Simulation summary

According to r2SCAN+D3(BJ), the (100) surface of Fr5Br4I [Immm] (5.2 Å film) has a CBM depth below vacuum of 1.21 eV.
At the SCAN+rVV10 level, an isolated sheet of As1 Ni2 Se2 [#194] (layer count 1) shows a D(E) averaged from about 0.2 eV below to about 0.2 eV above EF of 0.448 states/eV per atom.
At the DFT (PBEsol) level, the (11-20) surface plane of Cd4 Hg1 S2 Se3 [#160] (4.2 Å thick layer) shows a CBM depth below vacuum of 3.93 eV.
According to DFT-LDA, Br6 Li2 Rb1 Sb1 [#148] has a directionally averaged hole effective mass (harmonic mean) of 2.189 mₑ.
At the HSE06 hybrid DFT level, substitutional Ni on the Pt site in Ga1 In8 Pt3 [#221] (1 of 6 replaced) shows an energy of substitution of 1.36 eV.
At the mBEEF level, a sheet of Y2GeCl2 [P-3m1] (1 layer) (remark: doubtful: it includes the strain energy of another functional's geometry) shows a heat of formation of -1.87 eV atom⁻¹.
At the r2SCAN meta-GGA level, Ga1 Mg1 Sc1 [#189] shows a D(E) averaged from about 0.2 eV below to about 0.2 eV above EF of 0.217 states/eV per atom.
At the SOGGA level, substitutional Pb on the In site in Au1 In2 Ti1 [#123] (1 of 16 replaced) shows a D(E) averaged from about 0.4 eV below to about 0.4 eV above EF of 0.545 states/eV per atom.
At the r2SCAN meta-GGA level, Al3 Nb2 Pt1 [#166] shows a D(E) averaged from about 0.4 eV below to about 0.4 eV above EF of 0.474 states/eV per atom, a Hill shear modulus of 117.2 GPa, a Hill Young's modulus EH of 289.1 GPa, a C11 of 320.4 GPa, a C12 of 85.90 GPa and a C13 of 112.8 GPa.
At the r2SCAN meta-GGA level, substitutional Cu on the Fe site (site 1 of 2) in Fe3 Pd5 [#123] (16.7% Cu doping) shows a D(E) averaged from about 0.4 eV below to about 0.4 eV above EF of 0.608 states/eV per atom, a spin polarisation near the Fermi level of -53.50 %, a net magnetic moment of the simulation cell (spin only) of 18.88 μ_B and a maximum local spin moment of 3.443 μ_B.
According to r2SCAN meta-GGA, Mg1 Ni1 Si1 [#62] has a D(E) averaged from about 0.4 eV below to about 0.4 eV above EF of 0.354 states/eV per atom.
According to sX-LDA, a (100) surface slab of Al2 As1 In1 P2 (ca. 8 Å thick, in the ordered crystal's own setting) has a CBM depth below vacuum of 4.31 eV.